First-principles data

Q: What does r2SCAN+SOC give for AuMoV2 [P4/nmm, tetragonal]?
A: The orbital magnetic moment of gold with spins along c is -0.002 Bohr magnetons.